{"formula": "monoclinic MoO2ICl", "sg": "#9", "xc": "r²SCAN+rVV10", "energy above hull [meV/atom]": 22, "cohesive energy [eV/atom]": 4.35, "density [g/cm³]": 4.25, "formation energy with spin-orbit coupling [eV/atom]": -1.455}
{"formula": "tetragonal IrZn4", "sg": "#87", "xc": "r2SCAN", "electrons per atom (filled shells, Ir 5d)": 8.6, "band centre from the Fermi level (filled shells, Ir 5d) [eV]": -2.58, "electrons per atom (filled shells, Zn 3d)": 10, "band centre from the Fermi level (filled shells, Zn 3d) [eV]": -7.58}
{"formula": "cubic Cs2HgSiCl6", "sg": "#225", "xc": "r²SCAN+rVV10 shifted to the HSE06 gap", "onset of direct absorption at 10 per μm [eV]": 3.22, "direct absorption at 589 nm [per μm]": 0.00, "efficiency of an ideal solar cell 0.5 μm thick by direct absorption [%]": 2.2}
{"formula": "triclinic C16H22Cl2N2O6PdS2", "sg": "#2", "xc": "r²SCAN+rVV10", "electrons per atom (filled shells, C 2p)": 2.8, "band centre from the valence band top (filled shells, C 2p) [eV]": -5.09, "electrons per atom (filled shells, O 2p)": 4.7, "band centre from the valence band top (filled shells, O 2p) [eV]": -3.35, "electrons per atom (filled shells, S 3p)": 2.7, "band centre from the valence band top (filled shells, S 3p) [eV]": -4.14}
{"formula": "monoclinic C16H8Br2O4", "sg": "#15", "xc": "r²SCAN+rVV10", "field gradient Vzz (Br) [×10²¹ V/m²]": 77.9, "field gradient's asymmetry (Br)": 0.07, "quadrupole coupling size (Br) [MHz]": 582, "highest NQR line (Br) [MHz]": 291}
{"formula": "cubic Cs2KIrO6", "sg": "#225", "xc": "r2SCAN", "formation energy [eV/atom]": -1.15}
{"formula": "monoclinic Na2Cu2(P2O7)F2", "sg": "#15", "xc": "r2SCAN", "nearest neighbours (P–O) [Å]": 1.49, "nearest neighbours (Cu–F) [Å]": 1.88, "nearest neighbours (Na–F) [Å]": 2.25}
{"formula": "hexagonal Sc3Zr3NiTe2", "sg": "#189", "xc": "r2SCAN", "remark": "metallic, and in good metals electrons carry most of the heat", "bulk over shear modulus": 1.89, "longitudinal sound speed [km/s]": 5.00, "transverse sound speed [km/s]": 2.79, "mean sound speed [km/s]": 3.10, "Debye temperature [K]": 331, "minimum lattice thermal conductivity [W/(m K)]": 0.76}
{"formula": "orthorhombic Ni3Ir2Ga3", "sg": "#65", "xc": "r2SCAN", "electrons per atom (filled shells, Ni 3d)": 8.8, "band centre from the Fermi level (filled shells, Ni 3d) [eV]": -1.77, "electrons per atom (filled shells, Ir 5d)": 8.1, "band centre from the Fermi level (filled shells, Ir 5d) [eV]": -3.14, "electrons per atom (filled shells, Ga 4s)": 1.1, "band centre from the Fermi level (filled shells, Ga 4s) [eV]": -7.76}
{"formula": "monoclinic Mg2PSe", "sg": "#8", "xc": "r2SCAN", "calculated band gap [eV]": 1.53}
{"formula": "orthorhombic Y5NiBi2", "sg": "#62", "xc": "r²SCAN+rVV10", "field gradient Vzz (Ni) [×10²¹ V/m²]": -3.19, "field gradient's asymmetry (Ni)": 0.18, "quadrupole coupling size (Ni) [MHz]": 12.5, "highest NQR line (Ni) [MHz]": 6.29, "field gradient Vzz (Bi) [×10²¹ V/m²]": -14.0, "field gradient's asymmetry (Bi)": 0.74}
{"formula": "orthorhombic CoAl2TeO8", "sg": "#65", "xc": "r²SCAN+U", "sizes of spin moments (with spin-orbit coupling, Co) [μB]": 0.70}
{"formula": "orthorhombic BaSr5In6", "sg": "#65", "xc": "r2SCAN", "resistivity times mean free path along worst axis [×10⁻¹⁶ Ω m²]": 29.9}
{"formula": "KLiSnF4", "sg": "P21/m", "xc": "r2SCAN", "formation energy [eV/atom]": -2.77}
{"formula": "Rb3KBr4", "sg": "Cmmm", "xc": "r²SCAN+rVV10", "energy above hull [meV/atom]": 6, "cohesive energy [eV/atom]": 3.15, "density [g/cm³]": 3.29}
{"formula": "tetragonal Ti4TaGe3", "sg": "#140", "xc": "r2SCAN", "quadrupole coupling size (Ta) [MHz]": 281, "highest NQR line (Ta) [MHz]": 60.2}
{"formula": "triclinic C10H23NO4", "sg": "#2", "xc": "r²SCAN with spin–orbit coupling", "valence spin splitting [meV]": 0.00, "valence spin splitting coefficient α [eV Å]": 0.00, "conduction spin splitting [meV]": 0.00, "conduction spin splitting coefficient α [eV Å]": 0.00}
{"formula": "cubic Mg4Bi3", "sg": "#220", "xc": "r²SCAN+rVV10", "nearest neighbours (Mg–Bi) [Å]": 3.09}
{"formula": "tetragonal Sm2Hf2O5S2", "sg": "#139", "xc": "r2SCAN", "nearest neighbours (Hf–O) [Å]": 1.94, "nearest neighbours (Sm–O) [Å]": 2.53, "nearest neighbours (Sm–S) [Å]": 2.92}
{"formula": "tetragonal BaNi2InSn", "sg": "#129", "xc": "r2SCAN", "permittivity at 633 nm (ε1)": -5.8, "permittivity at 633 nm (ε2)": 13}
{"formula": "MgCoZn2", "sg": "I4/mmm", "xc": "r2SCAN", "magnetic moment [μB/atom]": 0.28}
{"formula": "orthorhombic Nd2Te5", "sg": "#63", "xc": "r²SCAN+rVV10", "remark": "metallic, and in good metals electrons carry most of the heat", "bulk over shear modulus": 1.87, "longitudinal sound speed [km/s]": 3.43, "transverse sound speed [km/s]": 1.91, "mean sound speed [km/s]": 2.13, "Debye temperature [K]": 202, "minimum lattice thermal conductivity [W/(m K)]": 0.41}
{"formula": "L12 YTl3", "xc": "r2SCAN", "states at Fermi level with spin-orbit coupling [per eV per atom]": 0.60}
{"formula": "tetragonal ScMnRh2", "sg": "#123", "xc": "r2SCAN", "site moments (Sc) [μB]": -0.15, "site moments (Mn) [μB]": 3.97, "site moments (Rh) [μB]": 0.41}
{"formula": "monoclinic VW", "sg": "#11", "xc": "r2SCAN", "states at Fermi level with spin-orbit coupling [per eV per atom]": 0.92, "cohesive energy with spin-orbit coupling [eV/atom]": 6.18}
{"formula": "orthorhombic Zr2Ge", "sg": "#62", "xc": "r2SCAN", "volume [Å³/atom]": 20.4}
{"formula": "tetragonal NbPdAuZn", "sg": "#99", "xc": "r2SCAN", "elastic constant (C11) [GPa]": 255, "elastic constant (C12) [GPa]": 113, "elastic constant (C13) [GPa]": 148, "elastic constant (C33) [GPa]": 209, "elastic constant (C44) [GPa]": 88.7, "elastic constant (C66) [GPa]": 45.4}
{"formula": "orthorhombic Sr4CoNbO8", "sg": "#65", "xc": "r²SCAN+U", "electron density of states mass [m_e]": 1.9, "effective density of conduction states at 300 K [per cm³]": 6.7e+19, "distance to the next conduction band [eV]": 0.47, "hole mass [m_e]": 1.9, "hole density of states mass [m_e]": 3.2, "effective density of valence states at 300 K [per cm³]": 1.4e+20}
{"formula": "rhombohedral Y3RuO6", "sg": "#148", "xc": "r2SCAN", "hole mass (in the ab plane) [m_e]": 22, "hole mass (along c) [m_e]": 16}
{"formula": "hexagonal NbMoSe4", "sg": "#187", "xc": "r²SCAN+rVV10", "volume [Å³/atom]": 21.5}
{"formula": "tetragonal ZrNbAl2", "sg": "#123", "xc": "r2SCAN", "interband ε2 (3 eV)": 17, "interband ε2 (5 eV)": 9.7}
{"formula": "orthorhombic Ta2Rh3Pd3", "sg": "#47", "xc": "r2SCAN", "colour CIELAB (L*)": 82, "colour CIELAB (a*)": 2, "colour CIELAB (b*)": -1, "colour CIELAB (C*)": 2}